Simulation summary

Pd-Al compound Pd2Al [Pnma], Ga_Pd (site 2 of 2), on 1 of 16 sublattice sites
functional: DFT (PBEsol)
density of states within about 0.4 eV of the Fermi level: 0.281 states/eV per atom

samarium cobalt antimonide (SmCoSb2) [P4/nmm]
functional: DFT (PBEsol)
lattice constant a: 4.279 Å
lattice constant c: 9.768 Å